LiSr2Mg2N3 (space group R-3m, no. 166) by r²SCAN+rVV10 -> density 3.48 g/cm³, energy above competing phases 173 meV/atom, cohesive energy 3.59 eV/atom
K2LiScSb2 (space group C222) by HSE -> calculated least direct gap 1.89 eV
CuAu7 (space group C2/m, no. 12) by r²SCAN -> energy of formation 0.02 eV per atom
LaThVN4 (space group P2_1, no. 4) by r²SCAN+rVV10 -> net moment 0.00 μB per atom